Computed values

ordered In0.75Ga0.25Se (P3m1, no. 156) ((11-20) in-plane biaxial strain of +1%) was studied in PBE+D3(BJ), where its unit-cell parameter a equals 3.987 angstrom, its c-axis lattice parameter equals 16.76 angstrom, its crystal density equals 5.291 g/cm3, its nearest-neighbor distance averaged over all atoms equals 2.619 angstrom, its min. Se–1NN distance equals 2.540 angstrom and its longest Se bond length in the first coordination shell equals 2.653 angstrom.